DFT results

## orthorhombic F3 O1 Ru1 [P212121, No. 19]
r²SCAN results
mean Bader basin volume (Ru): 9.6 Å³
mean Bader basin volume (O): 12.2 Å³
mean Bader basin volume (F): 12.8 Å³

## monoclinic GaAlO3 [C2/m, No. 12]
r²SCAN results
electron mass (at 13° from c): 0.32 m_e
electron mass (at 13° from the normal to the bc plane): 0.37 m_e
electron mass (along b): 0.38 m_e

## hexagonal Hg2 La1 [P6/mmm, No. 191]
r²SCAN results
bulk modulus: 58 GPa

## cubic Br12 Ca1 Cd3 Rb4 [Im-3m, No. 229]
r2SCAN+rVV10 results
electron density of states mass: 0.28 m_e
effective density of conduction states at 300 K: 3.8e+18 per cm³
distance to the next conduction band: 2.35 eV
hole mass: 1.3 m_e
hole density of states mass: 1.3 m_e
effective density of valence states at 300 K: 3.8e+19 per cm³

## monoclinic Ca1 O4 Te1 [P21/c, No. 14]
r²SCAN results
electron mass (at 6° from [10−1]): 0.46 m_e
electron mass (at 3° from [101]): 0.55 m_e
electron mass (along b): 0.58 m_e

## cubic Mn1 V2 W1 [F-43m, No. 216]
r²SCAN results
states at Fermi level with spin-orbit coupling: 0.60 per eV per atom
cohesive energy with spin-orbit coupling: 5.05 eV/atom

## monoclinic Ce1 K2 Np2 S6 [C2/m, No. 12]
r2SCAN+rVV10 results
other spins edge below the valence band top: 1.72 eV
other spins edge above the conduction band bottom: 0.77 eV

## tetragonal Bi2 Cl7 Se2 [P4/n, No. 85]
r2SCAN+rVV10 results
energy above hull: 0.0 meV/atom
cohesive energy: 2.75 eV/atom
density: 4.77 g/cm³
formation energy with spin-orbit coupling: -0.884 eV/atom

## orthorhombic Ba1 Se3 Sr1 Zn1 [Pnma, No. 62]
r2SCAN+rVV10 results
electron density of states mass: 0.72 m_e
effective density of conduction states at 300 K: 1.5e+19 per cm³
distance to the next conduction band: 0.00 eV
hole mass: 1.3 m_e
hole density of states mass: 1.9 m_e
effective density of valence states at 300 K: 6.4e+19 per cm³

## Y6AgZn5 [Cmmm]
r²SCAN results
states at the Fermi level: 0.80 per eV per atom

## monoclinic Ce4 Si1 Sn3 [Pm, No. 6]
r²SCAN results
electrons per atom (filled shells, Sn 5p): 2.7
band centre from the Fermi level (filled shells, Sn 5p): -2.17 eV
electrons per atom (filled shells, Si 3p): 2.8
band centre from the Fermi level (filled shells, Si 3p): -2.23 eV

## Sr3PdP4 [Immm]
r²SCAN results
resistivity times mean free path along worst axis: 233 ×10⁻¹⁶ Ω m²